Simulation summary

In2AlNP2 in Imm2, No. 44, (100) surface plane, 9.4 Å thin film
functional: r²SCAN
ionization potential: 5.2 eV